Computed values

Task: estimate the r2SCAN result for Hf<sub>2</sub>ZrO (Pnna).
Answer: electronic DOS in a window of about ±0.4 eV centered on the Fermi energy 0.437 states/eV per atom

Q: What does optB88-vdW give for the (10-10) surface of W5Mo3 (R32) (8.2 Å film)?
A: The electronic DOS in a window of about ±0.2 eV centered on the Fermi energy is 1.002 states/eV per atom.

Task: estimate the PBEsol+SOC result for a Mn atom occupying a Ni lattice site (site 1 of 2) in α-nickel molybdate (C2/m) (1/4 substitution).
Answer: net spin magnetic moment per cell 10.93 Bohr magnetons, maximum site-projected spin moment 4.197 Bohr magnetons and max. abs. orbital moment on a single atom 0.153 Bohr magnetons

Task: estimate the BEEF-vdW result for a (10-10)-oriented CaZnGe surface (P-62m) (thickness t = 6.0 Å).
Answer: calculated E<sub>gap</sub> 0.00 eV

Q: What does PBEsol give for La<sub>4</sub>Pd<sub>3</sub>PtP<sub>2</sub>As<sub>2</sub>O<sub>4</sub> (Fmm2)?
A: The volume is 17.7 Å³/atom.

Task: estimate the PBEsol result for an In atom occupying a Ga lattice site in ordered Ga<sub>0.5</sub>Al<sub>1.5</sub>NP (P3m1) (1/4 substitution).
Answer: substitution energy 0.56 eV

Task: estimate the r2SCAN result for a Lu atom occupying a Sc lattice site (14-fold site) in Sc<sub>4</sub>PtPd<sub>2</sub>Zn (R-3m) (1/16 substitution).
Answer: unit cell dimension a 4.673 angstrom, c 23.00 angstrom, average distance from the impurity site to the 14 nearest atoms 3.091 angstrom and relative change in volume per atom 0.780 %

Task: estimate the PBEsol result for HfNbCrN<sub>3</sub> (C2/m) (remark: not the ground state).
Answer: net spin moment 0.34 μB/atom

Q: What does HSE06 give for a (001)-oriented ordered Zr<sub>0.4</sub>Ti<sub>0.6</sub>C surface (Immm) (thickness t = 7.9 Å) (remark: doubtful: it includes the strain energy of another functional's geometry)?
A: The surface energy σ is 3.58 J m-2.

Q: What does r2SCAN give for a (100)-oriented BaCaCdAs<sub>2</sub> surface (Cmc2<sub>1</sub>) (thickness t = 6.6 Å)?
A: The electron affinity χ is 3.06 eV.

Task: estimate the HSE06 result for ordered ZrSe<sub>0.5</sub>S<sub>0.5</sub> (Pc) (remark: doubtful: it includes the strain energy of another functional's geometry).
Answer: formation energy referenced to the I41md phases of ZrS and ZrSe 25.79 meV/atom

Task: estimate the HSEsol result for cubic tungsten trioxide.
Answer: calculated E<sub>gap</sub> 1.58 eV
Experiment gives WO3 (monoclinic, P21/c) a band gap of 2.8 eV.

Task: estimate the PBEsol result for HfTiWGe<sub>6</sub> (P2).
Answer: electronic DOS in a window of about ±0.4 eV centered on the Fermi energy 0.319 states/eV per atom

Task: estimate the r2SCAN result for ZrFeNiSi2 (I-4m2).
Answer: lowest optical phonon frequency at Γ (imaginary shown as negative) 165.7 1/cm

Task: estimate the SCAN result for a neutral vacancy on the Ge sublattice (next to 4 Si) in Ge<sub>3</sub>Si<sub>2</sub>C (I-4m2) (54-atom supercell, referenced to the pure elements) (remark: doubtful: it includes the strain energy of another functional's geometry).
Answer: defect formation enthalpy ΔH<sub>f</sub> 1.98 eV

Q: What does PBEsol give for Rb<sub>2</sub>TeBr<sub>2</sub>Cl<sub>2</sub>I<sub>2</sub> (C2/m)?
A: The formation energy is -1.19 eV/atom.

Q: What does r2SCAN give for a Ca atom occupying a Rb lattice site (site 2 of 2) in ordered Rb<sub>0.8</sub>K<sub>0.2</sub>H (R-3m) (1/12 substitution)?
A: The unit cell dimension a is 4.160 angstrom, the c is 50.61 angstrom, the average distance from the impurity site to the 6 nearest atoms is 2.403 angstrom and the relative change in volume per atom is -2.745 %.

Q: What does HSE06 give for a (11-20)-oriented Ti<sub>4</sub>SnC<sub>2</sub>Se surface (P-6m2) (thickness t = 4.8 Å)?
A: The electronic DOS in a window of about ±0.2 eV centered on the Fermi energy is 0.187 states/eV per atom.

Task: estimate the PBEsol result for a (11-20)-oriented SrPtWO<sub>6</sub> surface (P312) (thickness t = 5.2 Å) (remark: doubtful: a missing or small moment may come from starting with too little spin, or none).
Answer: ionization potential 5.95 eV

Task: estimate the HSE06 result for a neutral Te vacancy (site 2 of 3) in Pt3PdTe8 (C2/m) (36-atom cell, from the pure elements) (remark: doubtful: it includes the strain energy of another functional's geometry).
Answer: defect formation enthalpy ΔH<sub>f</sub> 1.78 eV

Q: What does PBEsol give for a (100)-oriented AlGa<sub>2</sub>N<sub>3</sub> surface (Cmc2<sub>1</sub>) (thickness t = 4.7 Å)?
A: The surface energy σ is 2.01 J m-2.

Task: estimate the MS-B86bl result for a (10-10)-oriented Pd<sub>5</sub>Zn surface (P-62m) (thickness t = 12.3 Å) (remark: doubtful: it includes the strain energy of another functional's geometry).
Answer: surface energy σ 1.71 J m-2

Task: estimate the HSE06 result for ordered Rb<sub>0.2</sub>Na<sub>0.8</sub>I (C2/m).
Answer: calculated E<sub>gap</sub> 4.56 eV

Q: What does r2SCAN+rVV10 give for ReSeTe (F-43m)?
A: The calculated E<sub>gap</sub> is 0.28 eV.